Calculated properties

clean (111) surface of copper, tetrakis(dimethylamido)hafnium adsorbed on a full inhibitor layer of butylamine (bound by BuNH2 → C4H10N* + ½ H2; 6.1 per nm²), in-plane cell area 1.48 nm²
functional: r2SCAN+rVV10
nearest molecule-to-inhibitor H-H distance: 2.32 Å
vertical position of the precursor's Hf atom relative to the topmost non-hydrogen atom of the unperturbed layer, positive above: 4.4 Å
net Bader charge on the adsorbed molecule: 0.01 e

clean TiN(100), (2,4-dimethylpentadienyl)(ethylcyclopentadienyl)ruthenium adsorbed on a full inhibitor layer of acetylacetone (enol) (bound by Hacac → C5H7O2* + ½ H2; 3.4 per nm²), less one molecule per cell,, in-plane cell area 1.78 nm²
functional: r2SCAN+rVV10
remark: its electronic state is in doubt
nearest molecule-to-inhibitor H-H distance: 2.13 Å
vertical position of the precursor's Ru atom relative to the topmost non-hydrogen atom of the unperturbed layer, positive above: 3.4 Å
net Bader charge on the adsorbed molecule: 0.00 e

clean (0001) surface of ruthenium, bis(2,4-dimethylpentadienyl)ruthenium adsorbed on a full inhibitor layer of butanethiol (bound by BuSH → C4H9S* + ½ H2; 5.7 per nm²), less one molecule per cell,, in-plane cell area 1.57 nm²
functional: r2SCAN+rVV10
nearest molecule-to-inhibitor H-H distance: 2.09 Å
vertical position of the precursor's Ru atom relative to the topmost non-hydrogen atom of the unperturbed layer, positive above: 2.2 Å
net Bader charge on the adsorbed molecule: 0.01 e

bare Mo(110), tricarbonyl(cycloheptatriene)molybdenum adsorbed on a full inhibitor layer of acetylacetone (enol) (bound by Hacac → C5H7O2* + ½ H2; 3.3 per nm²), 1.54 nm² cell
functional: r2SCAN+rVV10
nearest molecule-to-inhibitor H-H distance: 2.10 Å
vertical position of the precursor's Mo atom relative to the topmost non-hydrogen atom of the unperturbed layer, positive above: 3.2 Å
net Bader charge on the adsorbed molecule: -0.05 e